Simulation summary

Crystal & Symmetry & Case & Functional & Remark & Result \\
\hline
amorphous Ga-Zn oxide (Ga:Zn = 1:1) & - & Ga atom (with a share of the trapped electrons; neighbours O at 1.87, 1.89 and 1.90 Å; nearest metal Ga at 2.54 Å; 1.51 Å from the defect) at an O vacancy (charge 0; the missing O was bonded to 3 Ga; nearest metals Ga at 1.5 Å, Ga at 1.9 Å, Ga at 2.1 Å, Zn at 3.2 Å and Zn at 3.6 Å) & HSE06 ΔSCF on r2SCAN geometries & not checked against measurements; a learned potential made the glass; includes a lasting rearrangement of the glass & Ga 2p core-level binding energy shift relative to the Ga average in the defect-free film -0.63 eV \\
a-Si2N2O & - & reaction Si-O + H2S → Si-SH + H-O of one molecule with one Si-O bond, at one 1.64 Å bond picked as typical, with the attacked Si bonded to 1 O and 3 N, and the leaving O to 2 Si at an angle of 114° to the bond, with the molecule beside it, before it reacts & r2SCAN+rVV10 & a learned potential made the glass; other bonds change too & d(Si–O) between the attacked and leaving atoms 1.65 angstrom; distance between the attacked Si and the S of the molecule 3.40 angstrom; interatomic distance between the reacting molecule's S and the migrating H 1.34 angstrom; distance between the leaving O and the transferred H 2.30 angstrom \\
amorphous indium-zinc oxide (1:2 In:Zn) & - & In atom (bonded to 6 O at 2.13 to 2.42 Å), defect-free, quenched sample 7 & LAK on r2SCAN geometries & such values missed their lab check, which had only other elements; a learned potential made the glass; the sign means little, as η is near 1 & C_Q (e²qQ/h) of ¹¹⁵In -175 MHz \\
a-SrTiO3 & - & reaction Sr-O + HCl → Sr-Cl + H-O of one molecule with one Sr-O bond, at one 2.66 Å bond picked for a low transition state, with the attacked Sr bonded to 7 O, and the leaving O to 1 Ti and 3 Sr at angles of 81°, 107° and 136° to the bond & r2SCAN on r2SCAN+rVV10 geometries & the same calculation in r2SCAN+rVV10 missed its lab check on reaction energies; a learned potential made the glass; other bonds change too; the search is unsure in glasses with a metal; the molecule falls apart with no barrier & energy of the product minus that of the free molecule plus the empty glass -1.63 eV \\
amorphous InGaZnO4 & - & In atom (with a share of the trapped electrons; neighbours O at 2.04, 2.20, 2.23 and 2.37 Å; nearest metal Zn at 2.94 Å; 2.05 Å from the defect) at an O vacancy holding one H (charge -1; as H on metal; the missing O was bonded to 3 In and 1 Zn; nearest metals In at 1.7 Å, Zn at 1.7 Å, In at 2.1 Å, In at 2.5 Å and Ga at 3.6 Å) & r2SCAN meta-GGA & not checked against measurements; a learned potential made the glass; it may ionize in a larger cell; metals trap two of the electrons, and in HSE06 such forms are almost never as stable as charge +1; without the cell's charged background, about 0.2 eV higher per unit of positive charge; with the core hole its sign may differ & In 1s BE shift (initial state only) vs. mean In BE of the defect-free film -0.08 eV; initial-state In 1s core-level shift (CLS) from the same atom's binding energy in the pristine structure -0.06 eV \\
bare rutile TiO2(110) & - & ordered monolayer of the thiol C6H6S (R-SH → RS* + H*, R = phenyl, H* on a surface anion) & optB88-vdW on rev-vdW-DF2 geometries & not checked against measurements; sensitive to the slab's thickness; a small difference, which magnifies errors; at one density or more, not every molecule is bonded to the surface; at one density or more, protons moved, so the layer isn't quite the equation's product & reaction energy per additional molecule as coverage goes from 3.49 to 5.23 nm⁻² (negative if favourable) -0.7 eV \\
zinc-blende AlAs & F-43m & Be on Al's site next to Si on Al's site, charge 0, Cs symmetry, local vibrational mode: the 3rd highest of 3 & HSE06 at r2SCAN's lattice & may lie within the host's longitudinal optical band & ω_harm (64-site cell, 1 k-point) 426 cm⁻¹ \\
gaseous W(CH3C(CH2)(CH3)N)((CH3)3CN)(N(CH3)2)2 & - & - & ωB97X-D3(BJ) & - & μ 0.62 D \\